Calculated properties

DFT (r2SCAN) run on monoclinic (P21/c) Hf0.5Zr0.5O2 with Co on 3.12% of the cation sites and compensating vacancies on 1.56% of the O sites, stress-free, one quasi-random Zr16Hf15CoO63 cell finished: mean static dielectric constant at fixed strain = 18.6, minimum principal static dielectric constant (clamped, constant strain) = 15.6, intermediate principal value of the clamped static dielectric tensor = 19.5, maximum principal static dielectric constant, strain-clamped = 20.8
hybrid DFT (HSE06) run on As dangling bond (backed by one Al, one Ga and one In) near the interface of Al2O3 on As-terminated In0.5Ga0.5As(001), 1.1 Å into the In0.5Ga0.5As from interface 1, the upper As-terminated (001) face of In0.5Ga0.5As against Al2O3, total charge 0, reaction: among the atoms of As• + H2O, a step that breaks O-H and forms As-H (remark: one path at one site in one model; a more direct path may be much lower; may include a change elsewhere in the stack; not checked against measurements) finished: barrier for the forward reaction = 0.47 eV
r2SCAN+rVV10 run on unsupported (101) nanosheet comprising 5 cationic layers of t-ZrO2 (P42/nmc), indexed on a 3.6 × 3.6 × 5.2 Å cell, with 3 HCl taken up on each face per 45 Å² cell (remark: not checked against measurements) finished: surface stress f along the 7.19 Å cell axis (f > 0 for tension) = -1.01 N/m, surface stress ⊥ 7.19 Å cell edge (+ tensile, − compressive) = 1.12 N/m, absolute off-diagonal component of the surface stress tensor, with one axis along the 7.19 Å cell edge = 0.34 N/m
DFT-PBEsol run on Al adatom on the Al/Zr-terminated (10-11) surface of P6/mmm Zr4Al3, top atoms shifted to the lowest form found in the cut's own cell (remark: not checked against measurements) finished: 300 °C effective formation energy referred to the bulk crystal at stoichiometry = 0.98 eV